Calculated properties

r2SCAN meta-GGA predicts that Ba2Au7Zn12 (P-6) has a ρ × λ (worst axis) of 37.0 ×10⁻¹⁶ Ω m². r2SCAN meta-GGA predicts that monoclinic Y6Ga2S3 (No. 12) has a ρ × λ (worst axis) of 37.4 ×10⁻¹⁶ Ω m². r²SCAN+rVV10 predicts that monoclinic Ni3Bi2Te2 (No. 12) has a ρ × λ (worst axis) of 21.5 ×10⁻¹⁶ Ω m². r2SCAN meta-GGA predicts that monoclinic Ca3Ag2Zn4 (No. 12) has a ρ × λ (worst axis) of 15.9 ×10⁻¹⁶ Ω m². r2SCAN meta-GGA gives Zr2TaPd (P4/mmm) a ρ × λ (worst axis) of 13.6 ×10⁻¹⁶ Ω m². r2SCAN meta-GGA gives PtAu (R-3m) a ρ × λ (worst axis) of 12.7 ×10⁻¹⁶ Ω m². r²SCAN+rVV10 predicts that BaY2Se3 (P-3m1) has a ρ × λ (worst axis) of 29.1 ×10⁻¹⁶ Ω m². r²SCAN+rVV10 gives Ba2Rh2Sb (C2/c) a ρ × λ (worst axis) of 112 ×10⁻¹⁶ Ω m².